Q: What does PBEsol give for Ta on Rh's site at the 1/2⟨110⟩ 60° dislocation in Rh in Fm-3m (Burgers vector 1/2⟨110⟩, line along ⟨110⟩, glide plane (111), one defect per 8.0 Å of line)?
A: The Ta nearest-neighbour distance in bulk is 2.65 Å and the Lowdin charge of Ta, bulk is 0.23 e.

Q: What does PBEsol give for substitutional Ta (Mo site) at the mixed-character 1/2⟨111⟩ dislocation with 71° between line and Burgers vector in cubic Mo in #229 (b = 1/2⟨111⟩, line direction ⟨111⟩, slip plane (110), defect spacing of 8.1 Å along the line)?
A: The Ta nearest-neighbour distance in bulk is 2.73 Å and the Lowdin charge of Ta, bulk is 0.04 e.

Task: estimate the RPBE result for Ta_Co at an edge ⟨a⟩ dislocation with a prismatic glide plane in hexagonal Co in #194 (b = 1/3⟨11-20⟩, ξ ∥ [0001], gliding on (1-100), periodic images of the defect 8.2 Å apart along the line).
Answer: Ta nearest-neighbour distance at the dislocation core 2.52 Å, net charge of Ta at the dislocation core from Löwdin population analysis -0.10 e, local magnetic moment of Ta at the dislocation core (Hirshfeld partitioning) 0.58 μB, separation between the most favourable binding site and the centre of the dislocation core 1.4 Å and excess Voronoi volume of the lowest-energy site, evaluated in the undecorated dislocation core 18.3 %

Q: What does r2SCAN give for tantalum interstitial at the Lomer edge dislocation in cubic Si in #227 (Burgers vector 1/2⟨110⟩, line along ⟨110⟩, glide plane (001), core structure: 5/7 ring, one defect per 15.4 Å of line) (remark: the crystal between the cell's cores is strongly sheared)?
A: The dNN(Ta), bulk, q = 0 is 2.45 Å, the q_Löwdin(Ta), bulk, defect charge 0 is 0.03 e, the Hirshfeld magnetic moment of Ta in the bulk in charge state 0 is 0.33 μB and the relaxation volume in the bulk, charge state 0 is 6.5 Å³.